First-principles data

Within PBEsol on r2SCAN geometries, substitutional platinum on the aluminum site in NbAl₃ (niobium trialuminide) (I4/mmm, No. 139) (lowest-energy inequivalent site) (remark: not checked against measurements) is found to have a solution energy (against bulk Pt and bulk Al) of -0.68 eV.
Within RPBE on r2SCAN geometries, interstitial Pt in Pd2Si (P-62m) (remark: not checked against measurements; it pushes an atom of Pd off its site) is found to have a solution energy (against bulk Pt) of 0.11 eV.
Within r²SCAN, substitutional silicon on the carbon site in MoC (molybdenum monocarbide) (P6̄m2, No. 187) (rich limits from the elemental reference phases or the onset of spontaneous vacancy formation, neglecting secondary compound phases) (remark: not checked against measurements) is found to have a solution energy (Mo-rich, Si from bulk Si) of 2.48 eV and a solution energy (C-rich, Si from bulk Si) of 2.90 eV.
Interstitial osmium in Ta₂C (ditantalum carbide) (P3̄m1, No. 164) was studied in r²SCAN (remark: not checked against measurements; a lower, disordered structure isn't counted), where its solution energy (against bulk Os) equals 7.34 eV.
Within r²SCAN, substitutional iridium on the zirconium site in ZrB₂ (zirconium boride) (P6/mmm, No. 191) (remark: not checked against measurements; may not be converged with the cell's size) is found to have a solution energy (against bulk Ir and bulk Zr) of 5.46 eV.
One N2 molecule in vitreous TiSi₂O₆ (lowest-energy site in one cell, centered 3.12 Å from the nearest atom of the pristine glass, shortest contact N–Ti 2.60 Å) was studied in r2SCAN on r2SCAN+rVV10 geometries (remark: not checked against measurements; a learned potential made the glass; bonds of the glass change), where its solution energy (from the free gas, negative if bound) equals -0.13 eV.
interstitial Bi in amorphous Ta₄₀W₃₅Si₂₅ (largest interstitial voids as initial sites, relaxed, arithmetic mean over sites) was studied in PBEsol on r2SCAN geometries (remark: not checked against measurements; a learned potential made the glass; the glass settled further at some sites), where its solution energy (against bulk Bi) equals 3.08 eV.
Substitutional silicon on the aluminum site in RhAl (rhodium aluminide) (Pm3̄m, No. 221) (rich limits from the elemental reference phases or the onset of spontaneous vacancy formation, neglecting secondary compound phases) was studied in r²SCAN (remark: not checked against measurements), where its solution energy (Rh-rich, Si from bulk Si) equals -1.00 eV and its solution energy (Al-rich, Si from bulk Si) equals 0.78 eV.
an extra cobalt atom in amorphous SiOₓ where x = 1.75 (q = +2 e, Fermi level in mid-gap, arithmetic mean over the global-minimum sites of the cells) was studied in r2SCAN+rVV10 on r2SCAN geometries (remark: not checked against measurements; the glass is a bond-switching model), where its solution energy (against bulk Co) equals 5.10 eV and its solution energy (against a free Co atom) equals 0.20 eV.
Within optB86b-vdW on r2SCAN geometries, interstitial rhodium in Ta₄N₅ (I4/m, No. 87) (remark: not checked against measurements) is found to have a solution energy (against bulk Rh) of 2.90 eV.
Substitutional vanadium on the ruthenium site in RuSi (ruthenium monosilicide) (Pm3̄m, No. 221) was studied in optB86b-vdW on r2SCAN geometries (remark: not checked against measurements; the lone guest isn't fully relaxed), where its solution energy (against bulk V and bulk Ru) equals 0.93 eV.
Within PBEsol on r2SCAN geometries, an extra Ni atom in amorphous SiOₓ with x = 1.75 (charge +2, Fermi level at mid-gap, mean over cells' lowest sites) (remark: not checked against measurements; the glass is a bond-switching model) is found to have a solution energy (against bulk Ni) of 6.11 eV and a solution energy (against a free Ni atom) of 0.65 eV.
Within RPBE on r2SCAN geometries, substitutional scandium in W (wolfram) (Im3̄m, No. 229) (remark: not checked against measurements) is found to have a solution energy (against bulk Sc) of 0.23 eV.
Within PBEsol on r2SCAN geometries, interstitial Os in TaC (Fm-3m) (remark: not checked against measurements) is found to have a solution energy (against bulk Os) of 10.34 eV.
Within RPBE on r2SCAN geometries, substitutional antimony on the nickel site in NiAl (nickel monoaluminide) (Pm3̄m, No. 221) (rich limits from the elemental reference phases or the onset of spontaneous vacancy formation, neglecting secondary compound phases) (remark: not checked against measurements; may not be converged with the cell's size) is found to have a solution energy (Ni-rich, Sb from bulk Sb) of 3.87 eV and a solution energy (Al-rich, Sb from bulk Sb) of 2.83 eV.
One triplet O2 molecule in amorphous SiOₓ with x = 1.5 (modelled as Si44O66) (at one cell's lowest site, centred 3.03 Å from the nearest atom of the undisturbed glass, closest contact O to O 3.10 Å) was studied in PBE0-D3(BJ) on r2SCAN+rVV10 geometries (remark: not checked against measurements; the glass is a bond-switching model; the search can miss sites where the gas takes an electron or reacts), where its solution energy (from the free gas, negative if bound) equals -0.22 eV.
Within RPBE on r2SCAN geometries, substitutional antimony on the zirconium site in ZrC (zirconium(IV) carbide) (Fm3̄m, No. 225) (rich limits from the elemental reference phases or the onset of spontaneous vacancy formation, neglecting secondary compound phases) (remark: not checked against measurements) is found to have a solution energy (Zr-rich, Sb from bulk Sb) of 5.46 eV and a solution energy (C-rich, Sb from bulk Sb) of 4.58 eV.
Within r²SCAN, substitutional lithium on the molybdenum site in MoN (molybdenum mononitride) (Pnma, No. 62) (rich limits from the elemental reference phases or the onset of spontaneous vacancy formation, neglecting secondary compound phases) (remark: not checked against measurements; the perfect host can distort, which makes this less sure) is found to have a solution energy (Mo-rich, Li from bulk Li) of -0.79 eV and a solution energy (N-rich, Li from bulk Li) of -1.82 eV.
interstitial Ru in amorphous Y₂O₃ (in the 0 charge state, mean over the most stable site of each cell) was studied in DD-PBE0 on r2SCAN geometries (remark: not checked against measurements; a learned potential made the glass; the glass settled further in some cells), where its solution energy (against a free Ru atom) equals -2.35 eV.
Interstitial V in TiSi (Pnma) was studied in r²SCAN (remark: not checked against measurements), where its solution energy (against bulk V) equals 4.55 eV.
Within r²SCAN, interstitial Zr in amorphous Ir₄₅Ta₅₅ (largest interstitial voids as initial sites, relaxed, arithmetic mean over sites) (remark: not checked against measurements; a learned potential made the glass) is found to have a solution energy (against bulk Zr) of 0.40 eV and a solution energy at the easiest hop's saddle (against bulk Zr) of 1.94 eV.
Interstitial Cr in Ti2N (P42/mnm) was studied in PBEsol on r2SCAN geometries (remark: not checked against measurements), where its solution energy (against bulk Cr) equals 4.42 eV.
Interstitial helium in IrSi (iridium monosilicide) (Pnma, No. 62) (ground-state configuration, 4 Si and 5 Ir around He, gaseous He as reservoir) was studied in PBEsol on rescaled r2SCAN geometries (remark: not checked against measurements), where its solution energy (without zero-point energy) equals 3.23 eV and its solution energy (with zero-point energy from r2SCAN) equals 3.37 eV.
Within RPBE on rescaled r2SCAN geometries, F bound to the N vacancy in VN (vanadium(III) nitride) (P6̄m2, No. 187) (F coordinated by 6 V and 8 N, vacancy formation energy included, F referenced to F₂ gas and removed N to elemental N) (remark: not checked against measurements) is found to have a solution energy (without zero-point energy) of 0.33 eV and a solution energy (with zero-point energy from r2SCAN) of 0.37 eV.
Within optB86b-vdW on r2SCAN geometries, Zn on N's site in TiTaN2 (I41/amd) (an ordered alloy) (remark: not checked against measurements) is found to have a solution energy (against bulk Zn and N2) of 6.69 eV.
interstitial Co in amorphous Si₄O₅N₂ (q = +2 e, Fermi level in mid-gap, arithmetic mean over the global-minimum sites of the cells) was studied in PBEsol on r2SCAN geometries (remark: not checked against measurements; a learned potential made the glass), where its solution energy (against bulk Co) equals 4.28 eV and its solution energy (against a free Co atom) equals -1.54 eV.
Fe interstitial in hydrogenated amorphous silicon nitride (a-SiN:H, 20 at.% H) (q = +2 e, Fermi level in mid-gap, arithmetic mean over the global-minimum sites of the cells) was studied in r2SCAN+rVV10 on r2SCAN geometries (remark: not checked against measurements; the glass is a bond-switching model; the guest binds to a flaw of the glass in some cells), where its solution energy (against bulk Fe) equals 2.92 eV and its solution energy (against a free Fe atom) equals -1.97 eV.
interstitial Rh in amorphous GeSe₂ (q = +3 e, Fermi level in mid-gap, arithmetic mean over the global-minimum sites of the cells) was studied in PBEsol on r2SCAN geometries (remark: not checked against measurements; a learned potential made the glass; the guest binds to a flaw of the glass in some cells; the glass settled further in some cells; charge or spin leaves the guest in some cells), where its solution energy (against bulk Rh) equals 1.72 eV and its solution energy (against a free Rh atom) equals -4.95 eV.
Within r²SCAN, interstitial boron in WN (tungsten mononitride) (Pm3̄m, No. 221) (lowest-energy site, B coordinated by 6 W, B from B₂H₆ with H₂ released) (remark: not checked against measurements) is found to have a solution energy (without zero-point energy) of -0.16 eV and a solution energy (with zero-point energy) of -0.46 eV.
Substitutional cadmium on the nitrogen site in NbN (niobium(III) nitride) (P6̄m2, No. 187) (rich limits from the elemental reference phases or the onset of spontaneous vacancy formation, neglecting secondary compound phases) was studied in PBEsol on r2SCAN geometries (remark: not checked against measurements; a structure wasn't relaxed in its final electronic state), where its solution energy (Nb-rich, Cd from bulk Cd) equals 9.82 eV and its solution energy (N-rich, Cd from bulk Cd) equals 12.49 eV.
an extra Mo atom in densified amorphous SiO2 (charge +1, Fermi level at mid-gap, mean over cells' lowest sites) was studied in PBEsol on r2SCAN geometries (remark: not checked against measurements; the glass is a bond-switching model; this method may prefer other sites), where its solution energy (against bulk Mo) equals 5.12 eV and its solution energy (against a free Mo atom) equals -2.00 eV.
Within RPBE on rescaled r2SCAN geometries, Br bound to the Mo vacancy in Mo₃Si (trimolybdenum silicide) (Pm3̄n, No. 223) (Br coordinated by 6 Mo and 3 Si, vacancy formation energy included, Br from HBr releasing H₂, removed Mo referenced to elemental Mo) (remark: not checked against measurements) is found to have a solution energy (without zero-point energy) of 5.48 eV and a solution energy (with zero-point energy from r2SCAN) of 5.49 eV.